AlTiN2 [I41/amd, #141], one C atom captured by the Ti monovacancy, C next to 1 N, one Al atom moved from its own site to a site of Ti, host N displaced off the lattice sites, including the vacancy's formation, C taken from diamond, removed Ti referred to the pure element by RPBE on rescaled r2SCAN geometries (remark: not checked against measurements; a site further from the vacancy may bind it more) -> dissolution energy neglecting zero-point vibrations 6.38 eV
hydroxylated rutile SnO2(110) slab (OH_t = 4.7 nm⁻², OH_b = 4.7 nm⁻²) after OH→Br exchange of 2.3 nm⁻², 1.29 nm^2 surface supercell by r2SCAN+rVV10 (remark: sensitive to the slab's thickness) -> mean net atomic charge (Bader) before modification, surface Sn that gains 1 added Br neighbors 2.60 e, post-modification mean Bader charge of surface Sn bound to 1 added Br 2.49 e, pre-modification average Sn–O back-bond distance (bonds that remain unbroken) at surface Sn sites that bind 1 added Br 2.078 Å, mean Sn–O back-bond length after modification, intact back bonds of surface Sn bonded to 1 added Br 2.068 Å
As-doped wurtzite Al0.75Sc0.25N (8.33% anion substitution), 0 GPa, one Al36Sc12N44As4 quasirandom supercell, spatially uniform +P to −P switching through P6_3/mmc by r2SCAN+rVV10 -> volume per cation site at the transition state 22.91 Å³, c/a ratio at the transition state 1.289, calculated band gap (at the transition state) 1.4 eV
clean α-Al2O3(0001) surface, band of the symmetric Si-C stretch of CH3 bonded to Si (mixed with the Al-O stretch of O bonded to three Al and Si; one mode per cell) at the reacting site after the step SiMe3(NMe2) → SiMe3* + NMe2*, supercell cross-section 1.4 nm² by r2SCAN+rVV10 (remark: such values missed their lab check in r2SCAN+rVV10; other bonds also changed, which the equation doesn't show; the product may have lower forms) -> ν̃_harm 659 cm-1